{"formula": "CaCO3", "sg": "Ama2", "case": "+2% biaxial strain in the (001) plane, other dimensions held", "xc": "PBE", "remark": "doubtful", "hole mass (harmonic mean over directions) [m_e]": 3.075}
{"formula": "Mg2O4Si", "sg": "Fd-3m, cubic", "case": "-2.4% [110] uniaxial strain, lateral dimensions fixed", "xc": "mBJ", "hole mass (harmonic mean over directions) [m_e]": 2.286}
{"formula": "cadmium zinc sulfide Cd2Zn3S5", "sg": "R3m, rhombohedral", "case": "-2% (11-20) biaxial strain", "xc": "PBEsol", "hole mass (harmonic mean over directions) [m_e]": 0.414, "energy relative to the unstrained cell [meV/atom]": 6.303, "mean in-plane stress, positive in tension [GPa]": -2.175}
{"formula": "rock-salt BaSe", "sg": "Fm-3m", "xc": "AM05", "hole mass (harmonic mean over directions) [m_e]": 0.476}
{"formula": "Mg3Zn5Se8", "sg": "Pm", "xc": "r²SCAN", "hole mass (harmonic mean over directions) [m_e]": 0.414}
{"formula": "MoSeTe", "case": "sheet, -0.75% uniaxial strain in its plane, at right angles to a shortest lattice vector", "xc": "PBE", "hole mass (harmonic mean over directions) [m_e]": 0.834, "energy relative to the unstrained cell [meV/atom]": 0.602, "uniaxial stress, positive in tension [N/m]": -0.693}
{"formula": "gallium aluminum nitride GaAlN2", "sg": "P3m1, trigonal", "xc": "PBE", "hole mass (harmonic mean over directions) [m_e]": 0.627}
{"formula": "C8Si7Sn", "sg": "R3m, rhombohedral", "case": "under uniaxial strain of -1.5% in the [0001] direction", "xc": "PBE", "remark": "doubtful: the gap is so narrow that the bands may be inverted", "hole mass (harmonic mean over directions) [m_e]": 0.634}
{"formula": "C6Si5Sn", "sg": "P3m1, trigonal", "xc": "PBE+rVV10L", "hole mass (harmonic mean over directions) [m_e]": 0.611}
{"formula": "lead zinc selenide PbZn4Se5", "sg": "Imm2, orthorhombic", "xc": "vdW-DF2", "remark": "doubtful", "hole mass (harmonic mean over directions) [m_e]": 1.151}
{"formula": "La2YAl3O9", "sg": "P-3m1", "case": "+1.6% uniaxial strain along [11-20]", "xc": "AM05", "hole mass (harmonic mean over directions) [m_e]": 0.854}
{"formula": "PbCdS2", "sg": "P3m1", "xc": "WC", "hole mass (harmonic mean over directions) [m_e]": 0.769}
{"formula": "4H-CSi", "xc": "PBEsol", "hole mass (harmonic mean over directions) [m_e]": 0.623, "measured": "hole mass 1 m_e (4H, 300 K)"}
{"formula": "sodium gold bromide NaAuBr2", "sg": "R-3m, rhombohedral", "xc": "WC", "remark": "doubtful", "hole mass (harmonic mean over directions) [m_e]": 0.959}
{"formula": "GeO4Zr", "sg": "Pmmn, orthorhombic", "xc": "revTPSS", "hole mass (harmonic mean over directions) [m_e]": 1.361}
{"formula": "Ge2HfO6Sn", "sg": "P4/m, tetragonal", "xc": "PBEsol", "remark": "doubtful", "hole mass (harmonic mean over directions) [m_e]": 6.250}